Simulation summary

r²SCAN, without spin-orbit coupling, at 300 K run on Y₁₈Cu₆TiSi₅S₄₂ (space group R3) finished: electron DOS mass = 7.24 m_0, hole DOS mass = 2.48 m_0
DFT (PBEsol) run on LiCu₂Sn(101̄0) slab (space group P6₃/mmc) finished: surface energy = 1.00 J m⁻²
hybrid DFT (HSE06) run on Nb₈Mo₇SbO₃₂ (space group Fmm2) finished: energy above the convex hull of competing phases = 72 meV per atom
hybrid DFT (HSE06) run on Ag₂HgSnTe₄ (space group I4̄) finished: calculated Eg^dir = 0.50 eV
a calculation of effective masses (r²SCAN on HSE06's structure, without spin-orbit coupling) run on ordered Ge₀.₅Si₀.₅S₂ (space group I222) (remark: or more) finished: hole effective mass in the heaviest direction = 50 m_0
hybrid DFT (HSE06) run on In₃CrO₆ (space group Ia3̄) finished: calculated bandgap energy = 3.25 eV
hybrid DFT (HSE06) run on Mg2C2AsP3 (space group C2), no spin finished: formation energy from the elements = 0.17 eV atom⁻¹
hybrid DFT (HSE06) run on ZrMo2O8 (space group C2/c) finished: calculated Eg^dir = 4.46 eV
r²SCAN+rVV10 run on Pb₂BrClF₂(001) slab (space group P4/nmm) finished: E_vac − E_VBM (semilocal DFT) = 7.38 eV, electron affinity Eea calculated with a semilocal XC functional = 4.20 eV
DFT (PBEsol) run on Sc2GaAl (space group Fm-3m) finished: incompressibility = 82 GPa
HSE06+D3 run on chalcopyrite CuGaS₂ (space group I4̄2d) finished: formation energy from the elements = -0.73 eV atom⁻¹
DFT (r2SCAN) run on Fe₃Al₂ (space group R3̄m) finished: mean formation energy of a set of vacancies = 2.08 eV
DFT (LDA) run on Ba₃O (space group Cmme) finished: formation energy from the elements = -1.34 eV atom⁻¹
DFT (r2SCAN) run on HoRhSn (space group P6̄2m) (remark: 4f levels left out) finished: calculated bandgap energy = 0.00 eV
r²SCAN+U run on Mg₁₄Ga₂O₁₇ (space group Fmm2) finished: mean atomic volume = 9.7 A^3/atom
hybrid DFT (HSE06) run on AgHC₂O₂ (space group P2₁/c) finished: calculated Eg^dir = 3.12 eV, calculated band gap with SOC = 3.03 eV
r²SCAN (on a learned potential's structures, which DFT didn't relax again where its forces were small, with any size correction from that potential's own relaxations) run on La2MgGeO6 (space group R-3), ion: Cu, by: interstitial, directions: 1 finished: migration energy Em of Cu_i along the easiest route = 0.726 eV
r²SCAN+rVV10 run on Ta₂TeSe₂ (space group P2₁/m) finished: Wulff shape elongation = 1.02, flatness of the minimum-surface-energy crystal shape = 2.06, proportion of the equilibrium particle surface occupied by the dominant facet type = 49 %, Wulff-averaged surface energy = 0.596 J m⁻², formation energy at a particle size of 5 nm = -0.609 eV atom⁻¹, sphericity Ψ of the equilibrium particle shape = 0.80
DFT (r2SCAN) run on Hf3CSb (space group Cmcm), (130) surface finished: workfunction = 3.89 eV
DFT (r2SCAN) run on Ti₃Ga₂N (space group P4₁32), Cl interstitial defect (Clᵢ) finished: change in total magnetic moment of the cell on adding one Cl atom = 0.00 μ_B
DFT (r2SCAN) run on MnFe₁₄Si (space group Cmmm) finished: calculated bandgap energy = 0.00 eV
DFT (r2SCAN) run on TaNb₆Al (space group Cmmm) finished: mean atomic volume = 17.7 A^3/atom
RPBE run on Y₂Ni₅Cu₅(120) slab (space group Pmmm), treated as non-magnetic finished: surface energy = 1.39 J m⁻²
band alignment in G0W0 (on r²SCAN's bands) run on monoclinic AgSbS₂(101) slab (space group C2/c) (remark: about 0.8 eV more on a face of like energy) finished: quasiparticle ionisation energy (IE) from G_0W_0 = 5.69 eV, depth of the G0W0 quasiparticle conduction band edge below the vacuum level = 3.66 eV, one-shot GW hole barrier ΔEv from InP for the most stable surface = -0.30 eV
r²SCAN+rVV10 run on Ti2InN (space group P63/mmc) finished: mean atomic volume = 14.2 A^3/atom
RPBE run on Ni₂PtGa(111) slab (space group P4/mmm) (remark: on (111), O next to Ni, H to Ni and Pt) finished: RPBE dissociative adsorption energy of H₂O (adjacent fragments) = 0.52 eV
r²SCAN+rVV10 run on K₅ScO₄ (space group Pmmn) finished: mean atomic volume = 20.4 A^3/atom
DFT (r2SCAN) run on Ni₅Si₂(130) slab (space group Cccm), treated as non-magnetic finished: surface energy = 1.94 J m⁻²
DFT (r2SCAN) run on PbRu3O8 (space group Immm) finished: formation energy from the elements = -1.10 eV atom⁻¹
DFT (r2SCAN) run on Ba₂ZnO₃(101̄) slab (space group C2/c) finished: valence band maximum below the vacuum level = 3.61 eV
r²SCAN+rVV10 run on TlTmS₂ (space group R3̄m) finished: mean atomic volume = 24.9 A^3/atom
G0W0@r²SCAN (with r²SCAN's spin-orbit coupling added) run on Bi₂WO₆ (space group Aea2) finished: calculated direct bandgap Eg,dir (G0W0 with SOC) = 3.42 eV, calculated minimum direct gap minus fundamental gap from G0W0 with spin-orbit coupling = 0.00 eV